Calculated properties

We ran r2SCAN+U on V5Li9Si2O16 (P-1, no. 2) and found that its Bader partial charge averaged over Li sites is 0.90 e, its Bader partial charge averaged over V sites is 1.88 e, its Bader partial charge averaged over Si sites is 3.30 e and its Bader partial charge averaged over O sites is -1.51 e. When ZnPt3Co2 (P4/mmm, no. 123) is calculated with DFT-r2SCAN, the Bader partial charge averaged over Co sites is 0.61 e, the Bader partial charge averaged over Pt sites is -0.61 e and the Bader partial charge averaged over Zn sites is 0.62 e. When C18H20N2NiO4 (P-1, no. 2) is calculated with r2SCAN+rVV10, the second-order elastic constant C45 is 0.2 GPa, the second-order elastic constant C46 is -1.3 GPa and the second-order elastic constant C56 is -0.1 GPa. We ran DFT-r2SCAN on Cu2Pd3Zr2 (C2/m, no. 12) and found that its orbital-resolved DOS at E_F for Zr 4d (eV⁻¹ per Zr atom) is 0.71, its orbital-resolved DOS at E_F for Pd 4d (eV⁻¹ per Pd atom) is 0.12 and its orbital-resolved DOS at E_F for Cu 3d (eV⁻¹ per Cu atom) is 0.12. We ran r2SCAN+SOC on ZnCeBa2Se5 (Cmc2_1, no. 36) and found that its E_g (r2SCAN+SOC) is 0.52 eV. When ScYN2 (P4/mmm, no. 123) is calculated with r2SCAN shifted to the HSE06 gap, the ordinary index n_o at 589 nm (E ⊥ c) is 3.29 and the refractive index n_c at 589 nm is 3.12. We ran DFT-r2SCAN on RuLi4SiO6 (C2, no. 5) and found that its valence band effective density of states N_v at 300 K is 1.8e+20 cm⁻³, its ΔE to next VB (same spin) is 2.30 eV and its E_VBM − E_VBM(opposite spin) is 0.65 eV. We ran DFT-r2SCAN on In2TlMg3La3 (P-62m, no. 189) and found that its real part of the dielectric constant at a wavelength of 633 nm is -6.2 and its Im(ε) at 633 nm is 30.